{"formula": "beta-MoGe2", "sg": "I4/mmm", "xc": "r2SCAN's bands fitted to HSE06's (with spin-orbit coupling)", "signed HSE06+SOC energy gap of the underlying bands (negative = overlap) [eV]": -0.77}
{"formula": "AuInSiTe4", "sg": "I-4", "case": "temperature: 900, bands: hse06, doping: 19", "xc": "r2SCAN's bands fitted to HSE06's (with spin-orbit coupling)", "signed HSE06+SOC energy gap of the underlying bands (negative = overlap) [eV]": 1.31}
{"formula": "Sn2Ag3Ge3P6", "sg": "I-43m", "case": "temperature: 300, bands: hse06, doping: 18", "xc": "r2SCAN's bands fitted to HSE06's (with spin-orbit coupling)", "signed HSE06+SOC energy gap of the underlying bands (negative = overlap) [eV]": 0.49}
{"formula": "Li3Hf3Ta2Co5Ge5", "sg": "R3m", "case": "temperature: 600, bands: hse06, doping: 21", "xc": "r2SCAN's bands fitted to HSE06's (with spin-orbit coupling)", "signed HSE06+SOC energy gap of the underlying bands (negative = overlap) [eV]": 1.71}